| compound | symmetry | case | method | remark | result |
|---|---|---|---|---|---|
| HfZrO₄ | Pc | F substitutional on O (FO), polar orthorhombic phase, Hf and Zr in alternate (001) planes, charge -1, on the O site with 2 Zr at 2.03 to 2.16 Å and 1 Hf at 2.13 Å, atom: O with 2 Zr at 2.08 to 2.21 Å, 2 Hf at 2.10 to 2.61 Å, 1 F at 2.44 Å and 2 O at 2.49 to 2.57 Å, 2.4 Å from the defect | PBEsol ΔSCF on r2SCAN geometries | such values missed their lab check | O 1s XPS chemical shift vs. the equivalent site in the defect-free crystal -0.14 eV; O 1s core-level binding energy shift relative to the average over O sites in the perfect crystal -0.36 eV |
| wurtzite ZnO | P63mc | Cu on Zn's site next to interstitial H, charge 0, atom: O with 1 H at 0.99 Å and 3 Zn at 2.03 to 2.04 Å, 1.0 Å from the defect | r2SCAN ΔSCF | such values missed their lab check | binding-energy shift of the O 1s photoemission peak from its position in the defect-free material 1.63 eV; initial-state term of ΔEB(O 1s) (defective minus perfect crystal) 1.17 eV; ΔEB(O 1s) due to final-state effects (vs. the pristine host) 0.46 eV |